Calculated properties

| Crystal | Space group | Theory | Result |
|---|---|---|---|
| Sr4NiZn3 | Pm, no. 6 | DFT (r2SCAN) | volume 30.1 Å³/atom |
| K2NdAs5O15 | Cc, no. 9 | DFT (r2SCAN) | shear modulus 17 GPa; Young's modulus 44 GPa |